Calculated properties

Crystal & Space group & System & Functional & Remark & Result \\
\hline
underdense amorphous InGaZnO4 of density 4.75 g/cm³ & - & O atom (bonded to 1 In, 1 Ga and 1 Zn; 3.08 Å from the defect) at an O vacancy holding one H (charge +1; as H on metal; the missing O was bonded to 2 In and 1 Ga; nearest metals Ga at 1.8 Å, In at 2.3 Å, In at 2.7 Å, Zn at 3.2 Å and In at 3.5 Å) & DFT-r2SCAN & such values missed their lab check; a learned potential made the glass & nuclear quadrupole coupling constant C_Q of ¹⁷O 5.88 MHz; η_Q 0.65 \\
CuAl–F–CuAl sandwich with C2/m-structure (010) leads and 7.4 interlayer atoms per nm² & - & stacking from bottom to top, close-packed rows parallel & r2SCAN + Landauer transport & this method missed its lab check on sharp joins of pure metals; an idealized interface; a lower structure may exist & area-normalized resistance 1.16 fΩ m²; R̄ 42.2 %; specific Landauer conductance (per unit area) 0.3639 ×10¹⁵ S/m² \\
unsupported (111) nanosheet comprising 5 cationic layers of c-HfO2 (Fm-3m) & - & at -1.5% biaxial strain, bare, held to its symmetry & r2SCAN+rVV10 & not checked against measurements; keeps its phase only while its symmetry is held & surface energy (mean of both faces, relative to the equally strained crystal) 1.20 J/m^2; relative energy (unstrained monoclinic P21/c bulk taken as zero) 537.2 meV per cation; relative energy (vs. this slab's lowest-energy structure found) 20 meV per cation; magnitude of the vacuum potential step across the slab 0.00 eV \\
clean W(110) surface & - & reaction HfCp(NMe2)3 → Hf(C5H5)(NMe2)2* + NMe2* (HfCp(NMe2)3 = (cyclopentadienyl)tris(dimethylamido)hafnium) at a full inhibitor layer of methanesulfonic acid (bound by MeSO3H → CH3SO3* + ½ H2; 6.1 per nm²), less one molecule per cell,, lateral cell area 1.48 nm², under 10 Pa of gas & transition-state theory on rev-vdW-DF2//r2SCAN+rVV10 & not checked against measurements; a lower path may exist; from a constrained structure, not a true saddle; the inhibitors move aside, over an unknown barrier; with estimated vibrations & log10 of the rate constant from the adsorbed state in s⁻¹ at 250 °C -51.3 \\
Q³ α-cristobalite SiO2(101) surface (4.9 SiOH nm⁻²) & - & band of the bend of OH bonded to Si (mixed with the Si-O stretch of OH bonded to Si; 6 modes per cell) at the reacting site after the step O-H* + MoOCl4 → O-MoOCl3* + HCl, in-plane cell area of 1.6 nm² & rev-vdW-DF2 & such values missed their lab check in r2SCAN+rVV10; the product may have lower forms & intensity-weighted centroid of the harmonic frequencies 882 1/cm \\
silicon & - & Fe–Ga defect pair (Fe_i–Ga_Si), charge +1, spin 2, about Cs symmetry, nucleus: Si with 4 Si at 2.35 to 2.36 Å, 4.8 Å from the atom with the most spin, mean of 2 alike & r2SCAN on HSE06 geometries & - & N↑ − N↓ in the atom's Voronoi cell 0.037 electrons \\
Ta(NH2)F4* dissociation to Ta(NH2)F3* + F* over ε-TaN(10-11) with N termination & - & - & rev-vdW-DF2 & this method puts whole depositions too far uphill & energy change of the surface reaction, each species adsorbed on its own -1.00 eV \\
cubic Li2CdPb intermetallic & Fm-3m & structure optimized with r2SCAN & PBEsol + Boltzmann transport with a constant relaxation time & the same calculation in r2SCAN missed its lab check on Hall coefficients for a constant mean free path; the mean Hall coefficient's sign depends on the scattering that is assumed & ordinary low-field Hall coefficient R_H at 295 K (negative for electrons) -0.126 ×10⁻¹⁰ m³/C \\
organosilicate glass (SiCOH) with one methyl group to each Si (modelled as Si22C22O33H66) & - & reaction Si-O + HF → Si-F + H-O of one molecule with one Si-O bond, at one 1.63 Å bond picked for a low transition state, with the attacked Si bonded to 3 O and 1 C, and the leaving O to 2 Si at an angle of 132° to the bond & r2SCAN+rVV10 & barely checked against measurements; the glass is a bond-switching model; probably about 0.2 eV too low, to judge by coupled cluster on molecules; the highest of 2 saddles; a higher saddle may lie on the way & E(TS) − E(free molecule) − E(empty glass) 0.56 eV; ΔE‡ relative to the molecule's lowest minimum beside the bond 1.11 eV \\
gaseous CoI3 & - & name: cobalt triiodide & ωB97X-D3(BJ) & - & harmonic frequency 1 of 6 (lowest to highest) 49 1/cm; harmonic frequency 2 of 6 (lowest to highest) 50 1/cm; harmonic frequency 3 of 6 (lowest to highest) 63 1/cm; harmonic frequency 4 of 6 (lowest to highest) 164 1/cm; harmonic frequency 5 of 6 (lowest to highest) 311 1/cm; harmonic frequency 6 of 6 (lowest to highest) 312 1/cm \\
the gas-phase reaction CH3CH2OH + Si(O)(OSiH3)3 → CH3CHOH + Si(OH)(OSiH3)3 & - & second reactant: a molecular model of a non-bridging oxygen, which is an Si-O radical; surface modeled: silica & collision theory for hard spheres 5 Å across & not checked against measurements; no saddle was found, and the real rate may be far lower & upper bound on log10 k_HPL at 100 °C (k in cm³/molecule/s) -9.4; upper bound on log10 k_HPL at 200 °C (k in cm³/molecule/s) -9.4; upper bound on log10 k_HPL at 300 °C (k in cm³/molecule/s) -9.3; upper bound on log10 k_HPL at 400 °C (k in cm³/molecule/s) -9.3 \\
La-doped zinc-blende Al0.67Sc0.33N (12.5% of cations replaced) & - & σ = 0, single SQS configuration, Al26Sc16La6N48 & r2SCAN+rVV10 & - & Bader charge of Al (average) 2.47 e; Bader charge of Sc (average) 1.86 e; Bader charge of La (average) 1.78 e; Bader charge of N (average) -2.18 e \\
amorphous Al2O3 film surface with an areal OH density of 7.2/nm² & - & reaction WF6 → WF5* + F* at a full inhibitor layer of acetic acid (bound by AcOH + OH* → C2H3O2* + H2O; 5.4 per nm²), lateral cell area 1.11 nm², under 10 Pa of gas & transition-state theory on HSE06-D3(BJ)//r2SCAN+rVV10 & not checked against measurements; from a constrained structure, not a true saddle; one patch of a glass that a learned potential made; other bonds change too; the product can fall back, so it assumes a further step that takes 1 s; the reference layer relaxed to a lower form; the slab has a lower form; with estimated vibrations & log10(net TOF / s⁻¹) at 250 °C, without competing reactions -17.2; log10(net TOF / s⁻¹) at 400 °C, without competing reactions -16.3; log10(net TOF / s⁻¹) at 550 °C, without competing reactions -15.7 \\
α-gallium oxide & - & As at the Ga position (AsGa), charge q = 0, n_def = 1×10²⁰ cm⁻³ & HSE06 (partly with r2SCAN force constants) + T-matrix and Boltzmann transport & the same calculation in r2SCAN missed its lab check; may not be converged in the phonon mesh & in-plane (⊥ c) lattice thermal conductivity at 300 K 11.8 W/mK; phonon thermal conductivity parallel to the c-axis at T = 300 K 13.4 W/mK \\
AlN(0001) slab with three F adatoms per four first-layer Al atoms & - & surface Al atom (bonded to 3 N and 2 F; 1.7 Å below the adsorbate-free surface's top heavy atom) beside reacted SiCl4 (split into Cl3Si (on F) and Cl (on Al)), coverage = 1.00/nm2 & r2SCAN+rVV10 & the slab has an unscreened polarization field; other products may be lower & Al-N bond length (min) 1.88 Å; largest bonded Al–N distance 1.95 Å; Al-F bond length (min) 1.88 Å; largest bonded Al–F distance 2.16 Å \\
BF* + H* -> HF* + B* step on the Rh(211) slab & - & - & harmonic transition-state theory on RPBE//rev-vdW-DF2 & - & log10(k_f/s⁻¹) at 200 °C, per site at unit coverages -7.3; log10(k_f/s⁻¹) at 300 °C, per site at unit coverages -3.7; log10(k_f/s⁻¹) at 400 °C, per site at unit coverages -1.2; base-10 logarithm of the per-site reverse rate constant in s⁻¹ at 300 °C and unit coverages 7.6 \\
gas-phase reaction LaCp3(CO) → LaCp3 + CO & - & - & ωB97M(2)//PBE0-D3(BJ) & not checked against measurements & bond-breaking enthalpy at 298 K 40.1 kJ/mol \\
GaN (P63mc) with Si on 6.25% of the N sites (2.7×10²¹ cm⁻³) & - & periodic array of neutral dopants, at the undoped r2SCAN lattice, no spin-orbit coupling & TASK on r2SCAN geometries & not checked against measurements; the valence band edge is ill-defined & computed mean energy of the second-lowest majority-spin impurity band in the gap (above the valence band edge) 0.82 eV; computed bottom of the second-lowest majority-spin impurity band in the gap (above the valence band edge) 0.49 eV; computed top of the second-lowest majority-spin impurity band in the gap (above the valence band edge) 1.84 eV; filling of the second-lowest majority-spin impurity band in the gap 97 %; share on Si of the second-lowest majority-spin impurity band in the gap 23 %; contribution of the neighbors of Si to the second-lowest majority-spin impurity band in the gap 28 % \\
elementary step *NH → *H + *N on the Si-terminated (111) surface of NiSi2 & - & - & rev-vdW-DF2 & - & N–H distance in the transition state, breaking bond 1.56 Å; imaginary frequency of the transition state (magnitude, rigid slab) 1235 1/cm; net Bader charge of the adsorbate at the transition state -1.78 e; zero-point vibrational energy correction to the forward reaction barrier -0.17 eV \\
β-silicon nitride & - & vacancy–Ge defect pair (VN–GeSi), N site with Si coordination number 3 and average bond distance 1.73 Å, supercell moment 1 μB for charge 0, 0 μB for charge -1, metastable atomic arrangement for charge -1 & HISS + one-dimensional multiphonon theory with HSE06 coupling & other routes probably dominate; such values missed their lab check badly, and real capture can be far faster & direct multiphonon hole capture cross-section at 300 K, charge state -1 4.7e-23 cm² \\
H interstitial at a (131) twin boundary in C54-phase TiSi2 & - & coverage of 2.74 solute atoms per nm², with c the longest axis and a the shortest & LAK + Landauer transport & the same calculation in r2SCAN missed its lab check on pure metals' clean boundaries; may not be converged & solute-induced increase in specific grain boundary resistance 0.060 fΩ m²; area-normalized resistance 1.97 fΩ m²; R̄ 55.3 %; specific Landauer conductance (per unit area) 0.2805 ×10¹⁵ S/m² \\
the reaction CH3C(CH2)CHC(CH2)(CH3)O* → CH3C(CH)CH2* + CH3C(CH2)O* on Ru(10-15) & - & - & optB88-vdW//rev-vdW-DF2 & the same calculation in rev-vdW-DF2 missed its lab check & barrier height from the adsorbed reactant to the transition state 0.75 eV \\
substrate-free Hf0.5Zr0.5O2 film with a thickness of 8 cation layers, cut parallel to the (101) plane of the polar Pca21 crystal & - & pristine surfaces, applied biaxial strain +1.5%, c-axis polarization, Hf and Zr occupying alternate cation planes & r2SCAN+rVV10 & not checked against measurements; it may have no barrier to the lower form; only metastable & ratio of mid-film to bulk polar displacement along the bulk polar direction 52 %; magnitude of the cation off-centring relative to the anions, parallel to the surface, at the centre of the film 0.150 Å; surface-normal component of the polar displacement at mid-thickness (cations vs. anions, toward the positive face) 0.052 Å \\
gas-phase DEA channel CF2ClCF2Cl + e⁻ → CF2ClCFCl⁻ (as loosely bound fragments) + F & - & parent molecule: 1,2-dichlorotetrafluoroethane & PBE0-D3(BJ)//ωB97X-D3(BJ) & not checked against measurements & thermodynamic threshold energy at 0 K 2.37 eV \\